DFT results

formula  space group  method  computed VBM–CBM gap [eV]
Ca2ZnO3  P-6m2  PBE0@PBE  3.67